[transition-state theory on optB88-vdW//r2SCAN+rVV10] OH-terminated amorphous SiO₂ (4.1 OH nm⁻²), (cyclopentadienyl)tris(dimethylamido)hafnium adsorbed on a full inhibitor layer of octylphosphonic acid (bound by OctPO3H2 + OH* → PC8H18O3* + H2O; 4.1 per nm²), 1.45 nm² periodic slab model (remark: not checked against measurements; one patch of a glass that a learned potential made; the slab has a lower form; with estimated vibrations): log10 of the rate coefficient for molecular desorption in s⁻¹ at 150 °C = 8.9, log10 of the rate coefficient for molecular desorption in s⁻¹ at 250 °C = 10.9, log10 of the rate coefficient for molecular desorption in s⁻¹ at 350 °C = 12.2
[transition-state theory on optB88-vdW//r2SCAN+rVV10] bare copper(111), TiI4 adsorbed on a full inhibitor layer of aniline (bound by aniline → C6H6N* + ½ H2; 5.4 per nm²), 1.48 nm² periodic slab model (remark: not checked against measurements; with estimated vibrations): log10 of the rate coefficient for molecular desorption in s⁻¹ at 250 °C = 12.7
[transition-state theory on r2SCAN+rVV10] bare TiN(100) surface, tricarbonyl(trimethylenemethane)ruthenium adsorbed on a full inhibitor layer of isopropanol (bound by iPrOH → C3H7O* + ½ H2; 5.0 per nm²), less one molecule per cell,, 1.78 nm² periodic slab model (remark: not checked against measurements; its electronic state is in doubt; with estimated vibrations): log10 of the rate coefficient for molecular desorption in s⁻¹ at 150 °C = 12.0
[transition-state theory on rev-vdW-DF2//r2SCAN+rVV10] OH-terminated amorphous HfO₂ (6.7 OH nm⁻²), (cyclopentadienyl)tris(dimethylamido)hafnium adsorbed on a full inhibitor layer of 1-octanethiol (bound by OctSH + OH* → C8H17S* + H2O; 4.2 per nm²), 1.19 nm² periodic slab model (remark: not checked against measurements; one patch of a glass that a learned potential made; with estimated vibrations): log10 of the rate coefficient for molecular desorption in s⁻¹ at 150 °C = 12.9